Calculated properties

PBEsol + Boltzmann transport gives Ag2ScAl (#225) (remark: the same calculation in r2SCAN missed its lab check) a phonon-limited resistivity at 295 K of 17.8 μΩ cm, a phonon-limited resistivity at 373 K of 22.7 μΩ cm and a phonon-limited resistivity at 673 K of 41.3 μΩ cm.